NdIr₂Si₂ [P4/nmm]; r²SCAN (remark: metallic, and in good metals electrons carry most of the heat); electronic thermal conductivity from the Wiedemann–Franz law at 300 K: 18 W/(m K); bulk-to-shear modulus ratio: 2.54; vl: 5.00 km/s; transverse elastic wave velocity vt: 2.54 km/s; Debye sound velocity vD: 2.85 km/s; TD: 329 K; κL,min: 0.84 W/(m K)
Y3Sc3CoIn2 [P-62m]; r²SCAN; m(Y): 0.17 μB; m(Sc): 0.05 μB; m(Co): 0.69 μB; m(In): -0.06 μB
chervetite (lead pyrovanadate); r²SCAN; Bader volume averaged over Pb sites: 21.1 Å3; Bader volume averaged over V sites: 7.6 Å3; Bader volume averaged over O sites: 15.4 Å3
Hf3ZnIn2 [P4/mmm]; r²SCAN; minimum Hf–Zn interatomic distance: 2.87 angstrom; nearest-neighbour spacing d(Hf–Hf): 3.08 angstrom; nearest-neighbour spacing d(In–In): 3.08 angstrom